Computed values

(101)-oriented α-cristobalite SiO2 with 4.9 single surface silanol groups per square nanometer, etch step (*O)3SiF + CH3F(g) → (*O)2SiF2 + *OCH3 (CH3F breaking the Si-O back bond), lateral cell size: 1.63 nm² by rev-vdW-DF2//r²SCAN+rVV10 (remark: r2SCAN+rVV10 missed its lab check on barriers) → activation barrier relative to the adsorbed reactants 2.66 eV, TS energy relative to isolated reactants 2.24 eV, reverse activation energy 1.94 eV
clean Ru(0001), surface Ru atom (bonded to H and 9 Ru, and to Si of the adsorbate; 0.1 Å above the adsorbate-free surface's top heavy atom; one of 4 alike) beside reacted Si2H6 (split into H2Si2 (on Ru) and 4 × H (on Ru)), coverage 0.99 × 10¹⁴ cm⁻² by RPBE ΔSCF on r²SCAN+rVV10 geometries (remark: its lab check passed, but had no case like this; other products may be lower) → BE(Ru 3d5/2) relative to the Fermi edge with single-line experimental calibration 279.64 eV, ΔEB(Ru 3d5/2) relative to the substrate line -0.36 eV
(100) ScF3 at the fivefold site, reaction Sc(Me2amd)2* + F* + H(Me2amd)(g) → Sc(Me2amd)3* + HF(g) (Me2amd = N,N'-dimethylacetamidinate) at a top Sc atom (originally bonded to 5 F), in-plane supercell area: 1.62 nm2 by rev-vdW-DF2//r²SCAN+rVV10 (remark: not checked against measurements; a state may be metastable; crowded by its periodic images; includes a rearrangement of the surface) → reaction energy of the ligand's uptake 0.94 eV
HfZrO4 in Pc, Mn on Hf's site, net spin 3 μB at charge 0 and 4 μB at charge -1 by r2SCAN meta-GGA (remark: the host also self-traps holes; such energies were too low in their lab check) → photon energy of vertical emission on hole capture at charge -1, if radiative 0.42 eV, vertical optical ionization energy, hole to the valence band, initial charge state 0 3.03 eV
amorphous InGaZnO_x (In/Ga/Zn molar ratio 2/1/1), O atom (bonded to 2 In and 2 Zn; to 1 In and 3 Zn without the defect; 3.00 Å from the defect) at interstitial H (charge -1; as H on metal; nearest metals Zn at 1.6 Å, Zn at 1.7 Å, In at 2.6 Å, Ga at 2.9 Å and Zn at 3.2 Å) by r2SCAN meta-GGA (remark: not checked against measurements; a learned potential made the glass; usually not the lowest form at this charge; includes a lasting rearrangement of the glass; without the cell's charged background, about 0.2 eV higher per unit of positive charge; with the core hole its sign may differ) → ΔEB(O 1s, initial state) with respect to the pristine-film O average 0.30 eV, initial-state O 1s core-level binding energy shift relative to the same atom in the defect-free structure 0.27 eV
the aqueous oxidation of the Si-B bond of Si(OH)3-BH3⁻ (a cluster model of boron-doped silicon) by H2O2, 3 further explicit waters, etchant at 1 mol/L, one-step oxidation by DLPNO-CCSD(T)/CBS//B3LYP-D4 plus ωB97M-V/SMD solvation (remark: this method missed its lab check; B3LYP-D4 and ωB97M-V disagree, so the saddle may be misplaced) → Gibbs energy of activation at 25 °C taken as the largest increase from the reactants or any preceding minimum 121.1 kJ mol⁻¹, log10 of the Eyring rate constant per bond (s⁻¹) at 25 °C and 1 M etchant -8.4
C2H5(a) → CH3(a) + CH2(a) on the molybdenum (110) surface by harmonic transition-state theory on optB88-vdW//rev-vdW-DF2 (remark: the same calculation in rev-vdW-DF2 missed its lab check on barriers) → decadic logarithm of the forward rate coefficient in s⁻¹ at 200 °C 1.9, decadic logarithm of the forward rate coefficient in s⁻¹ at 300 °C 4.1, decadic logarithm of the forward rate coefficient in s⁻¹ at 400 °C 5.6, log10(k_rev/s⁻¹) at 300 °C, per site at unit coverages -1.2
Hacac adsorbed on Ru/Si-terminated CsCl-type RuSi(110), Hacac: acetylacetone (enol) by r²SCAN+rVV10//rev-vdW-DF2 (remark: the same calculation in rev-vdW-DF2 missed its lab check on binding energies) → adsorption Gibbs free energy ΔG_ads(T, p) at T = 200 °C and p = 10 Pa, harmonic approximation 0.59 eV, adsorption Gibbs free energy ΔG_ads(T, p) at T = 300 °C and p = 10 Pa, harmonic approximation 0.90 eV, adsorption Gibbs free energy ΔG_ads(T, p) at T = 400 °C and p = 10 Pa, harmonic approximation 1.20 eV
amorphous InGaZnO4 of low density (5.24 g/cm³), In atom (neighbours O at 2.07, 2.07, 2.11, 2.12 and 2.32 Å; nearest metal Zn at 2.96 Å; 5.73 Å from the defect) at an O vacancy holding one H (charge 0; as H on metal; the missing O was bonded to 2 In and 2 Zn; nearest metals In at 2.1 Å, Zn at 2.4 Å, In at 2.4 Å, Zn at 2.6 Å and Ga at 4.1 Å) by r2SCAN meta-GGA (remark: a learned potential made the glass; this form is never the stable one in HSE06) → spin-up minus spin-down s-electron count in the atomic PAW sphere 0.003 electrons, spin-up minus spin-down p occupancy of the atom's PAW sphere 0.001 electrons, net spin of d character in the atom's projector augmented-wave sphere 0.001 electrons
BHCl2 on Rh(211) by detailed balance with unit sticking on rev-vdW-DF2 (remark: this method missed its lab check on binding energies; some starts fell apart, so it may be short-lived) → log10 of the rate constant for desorption in s⁻¹ at 200 °C -4.8, log10 of the rate constant for desorption in s⁻¹ at 300 °C -1.0, log10 of the rate constant for desorption in s⁻¹ at 400 °C 1.6
the aqueous cleavage of the Si-C bond of SiF3-CH2SiH3 (a cluster model of SiC or SiCO) by HF2⁻, 3 further explicit waters, etchant at 1 mol/L, associative path by ωB97M-V/C-PCM//B3LYP-D4 (remark: this method missed its lab check; the change with temperature is unreliable) → log10 of the Eyring rate constant per bond (s⁻¹) at 80 °C and 1 M etchant -5.3
ion-pair production in the gas phase (e + SnCl(NH2) → SnCl⁺ + NH2⁻ + e) by r²SCAN-D4//ωB97X-D3(BJ) (remark: not checked against measurements) → thermochemical threshold at 0 K 9.85 eV
amorphous In-Ga oxide (In:Ga = 2:1), O atom (bonded to 2 In and 1 Ga; 2.98 Å from the defect) at an O vacancy holding one H (charge +1; as H on metal; the missing O was bonded to 2 In and 1 Ga; nearest metals In at 1.9 Å, In at 2.1 Å, Ga at 2.6 Å, Ga at 3.1 Å and Ga at 3.3 Å) by LAK on r²SCAN geometries (remark: such values missed their lab check; a learned potential made the glass) → C_Q (e²qQ/h) of ¹⁷O 4.58 MHz
the aqueous cleavage of the Si-O bond of Si(OH)3-OHf(OH)3 (a cluster model of a silicate of Hf) by F⁻, 3 further explicit waters, etchant at 1 mol/L, associative path by PBE0-D3(BJ)/SMD//B3LYP-D4 (remark: this method missed its lab check; the change with temperature is unreliable; the metal has fewer neighbors than in many solids, so may react far more easily than its film; the metal may hold too few waters; forms with a further bridge, which can be much lower, were left out) → log10 of the Eyring rate constant per bond (s⁻¹) at 80 °C and 1 M etchant 2.3
a single Mo adatom on Ta(110) with Ga in a quarter of its top layer by DFT (PBEsol) (remark: not checked against measurements; the added element's arrangement is assumed) → surface migration energy by the hopping mechanism, easiest direction 1.396 eV, E_exch, barrier for swapping with a top-layer atom 1.072 eV
bare C54-phase TiSi2(001), reaction HfCp2Cl2 → Hf(C5H5)2Cl* + Cl* (HfCp2Cl2 = dichlorobis(cyclopentadienyl)hafnium), 1.57 nm² periodic slab model by r²SCAN+rVV10 (remark: the slab has a lower form) → Bader net atomic charge of the reacting Ti at the saddle point 1.38 e, Bader net atomic charge of the reacting Hf at the saddle point 2.07 e, Bader net atomic charge of the reacting Cl at the saddle point -0.71 e
Ni_3 on single-layer WS2, energetically best arrangement flat on the substrate by r²SCAN+rVV10 → closest Ni···Ni contact within the cluster 3.02 Å, d_min(S_surf) 2.08 Å, Bader charge transfer from the cluster to the support (positive when the cluster loses electrons) 0.99 e, sum of the Hirshfeld spin moments of the cluster atoms 0.0 μ_B, adhesion energy from a single-point free-cluster reference at the supported geometry (positive if bound) 6.72 eV
beta-Ga2O3 in C2/m, N on O's site, threefold (two tetrahedral Ga neighbors) O site, charge +1, N relaxed off the site, no free-carrier scattering, 1e20 defects/cm³, averaged over directions by HSE06 (partly with r²SCAN force constants) + T-matrix and Boltzmann transport (remark: the same calculation in r2SCAN missed its lab check on dopants that give free carriers; the defect's scattering is probably a little low) → lattice thermal conductivity κL at 300 K including only the force-constant perturbation of the defect 14.7 W/m·K
Ca1 Cu5 in P6/mmm, r2SCAN lattice parameters and atomic positions by r²SCAN + Boltzmann transport with a constant mean free path (remark: this method missed its lab check) → single-band carrier concentration at 295 K from the absolute value of the mean RH 4.23 ×10²² cm⁻³, Hall mobility μH at 295 K per nanometer of mean free path 1.52 cm²/(V s)
the second intermediate in the aqueous cleavage of the Si-N bond of Si(NHSiH3)F2-NHSiH3 (a cluster model of silicon nitride) by acid hydrolysis with H3O⁺, 3 further explicit waters, etchant at 1 mol/L, associative path; at this point: adduct by B3LYP-D4/C-PCM → Si–N distance to the leaving group 1.874 Å, Si–O distance to the incoming group 1.685 Å, angle between the newly formed bond and the leaving-group bond 113 degrees
isolated system of one neutral carbon atom and one neutral ruthenium atom, head-on impact, CM-frame energies, lowest electronic state obtained by scalar-relativistic CCSD(T) (remark: not checked against measurements) → distance of closest approach at 1000 eV 0.4029 Å, distance of closest approach at 3000 eV 0.2599 Å
amorphous In-Ga-Zn oxide (In:Ga:Zn = 4:2:3), O atom (bonded to 2 In, 1 Ga and 1 Zn; 3.75 Å from the defect) at interstitial H (charge +1; as a hydroxyl; nearest metals Zn at 2.5 Å, In at 2.6 Å, Ga at 2.6 Å, In at 3.3 Å and Ga at 3.4 Å) by HSE06 on r²SCAN geometries (remark: such values missed their lab check; a learned potential made the glass; includes a lasting rearrangement of the glass) → C_Q (e²qQ/h) of ¹⁷O -2.17 MHz
the gas-phase reaction ZnMe(NC4H8) → ZnMe + NC4H8, NC4H8: pyrrolidino by CCSD(T)//PBE0-D3(BJ) (remark: not checked against measurements) → bond-breaking enthalpy at 298 K 305.2 kJ mol⁻¹
one V atom on suspended single-layer h-BN with a double vacancy by r²SCAN+rVV10 (remark: this method missed its lab check) → −ΔE_ads at the most stable site, relative to the free atom 8.26 eV, energy at the top of the pass-through barrier, relative to the atom far from the sheet -7.62 eV, most favorable site energy measured from bulk vanadium -3.35 eV, ΔETS for passing through the sheet (ref. bulk V) -2.71 eV, energy at the most stable site relative to an adatom on the pristine sheet -7.60 eV, ΔETS for passing through the sheet (ref. adatom on pristine sheet) -6.96 eV
180° domain wall on the (100) plane in tetragonal BaTiO3, at -2.5% biaxial strain perpendicular to the polar axis by LDA on r²SCAN+rVV10 geometries (remark: not checked against measurements; may not be converged with the cell's length) → DW migration barrier (whole wall, one step) 149.0 mJ/m²
a-Al2O3/a-In3GaZn2O8 stack, Al atom (bonded to 5 O at 1.83 to 1.89 Å; 2.6 Å from the defect's centre; 4.9 Å into the amorphous Al2O3 from the interface) at interstitial H (charge +1; 4.1 Å into the amorphous Al2O3 from the interface) in a stack by PBEsol ΔSCF on HSE06 geometries (remark: atoms' shifts narrowly missed their lab check; one small model of the interface; includes a wider rearrangement of the stack; the frozen core made Al's shifts 12% off in test molecules) → Al 2p BE shift vs. the same atom without the defect 0.50 eV, initial-state term of ΔEB(Al 2p) relative to the same atom in the defect-free model 0.50 eV, core-hole screening contribution to the Al 2p shift with respect to the same atom in the absence of the defect 0.00 eV
AlN(10-10), with one NH2 on each top Al and one H on each top N, band of the antisymmetric Al-N stretch of NH bonded to three Al (mixed with the skeletal bend at NH bonded to three Al; one mode per cell) at the reacting site after the step N-H* + HfCl4 → N-HfCl3* + HCl, 0.9 nm² cell by DFT (PBEsol) (remark: the product may have lower forms) → bond length averaged over the stretching bonds 1.880 Å
isolated system of one neutral selenium atom and one neutral xenon atom, lowest electronic state found, positive when Xe carries the partial positive charge by scalar-relativistic r²SCAN → net electric dipole at a pair distance of 3.5 Å 0.61 D
Si0.5Ge0.5(100)-(2×1), with one H on each dimer atom, C atom (in C2H5O2; bonded to 3 H and C) of reacted acetic acid (turned into C2H5O2 (with H from the slab, on Si)), coverage 0.82 per nm² by HSE06 ΔSCF on r²SCAN+rVV10 geometries (remark: not checked against measurements; one random arrangement of the alloy; other products may be lower) → ΔEB(C 1s) relative to C coordinated by 3 H and one C in AcOH gas -1.67 eV
tetragonal P42/nmc phase of HfO2 with 6.25% of its cations replaced by La, one adjacent cation plane after another along the c axis of the polar phase, and 1.56% of its O atoms removed for charge neutrality, Hf30La2O63 supercell, zero stress by DFT-LDA (remark: not checked against measurements; the tetragonal cell is distorted, and is tetragonal only on average) → minimum pseudocubic lattice parameter 5.052 Å, length of the middle pseudocubic axis 5.063 Å, maximum pseudocubic lattice parameter 5.101 Å
clean RuAl(110) surface, surface Ru atom (bonded to H, 6 Al and 4 Ru; level with the adsorbate-free surface's top heavy atom) beside reacted SiH2 (split into SiH (on Ru) and H (on Ru)), coverage 1.00 × 10¹⁴ cm⁻² by PBEsol ΔSCF on r²SCAN+rVV10 geometries (remark: its lab check passed, but had no case like this; other products may be lower) → ΔEB(Ru 3d5/2) relative to the substrate line -0.07 eV
gas-phase reaction Nb(CH3)3Cl2 + HCl → Nb(CH3)2Cl3 + CH4 by transition-state theory with Eckart tunneling on PBE0-D3(BJ)//ωB97X-D3(BJ) (remark: the same calculation in ωB97M-V missed its lab check on rates) → common logarithm of the high-pressure limiting rate coefficient in cm³ molecule⁻¹ s⁻¹ at 100 °C -17.6, common logarithm of the high-pressure limiting rate coefficient in cm³ molecule⁻¹ s⁻¹ at 200 °C -16.7, common logarithm of the high-pressure limiting rate coefficient in cm³ molecule⁻¹ s⁻¹ at 300 °C -16.0, common logarithm of the high-pressure limiting rate coefficient in cm³ molecule⁻¹ s⁻¹ at 400 °C -15.5